* F6FeSn [#2]: r2SCAN+U mean Bader basin volume (Fe) 9.6 Å³, mean Bader basin volume (Sn) 9.2 Å³, mean Bader basin volume (F) 15.2 Å³
* La2MnO6Zn [#14]: r2SCAN+U bulk over shear modulus 2.20, longitudinal sound speed 6.16 km/s, transverse sound speed 3.28 km/s, mean sound speed 3.66 km/s, Debye temperature 478 K, minimum lattice thermal conductivity 1.4 W/(m K)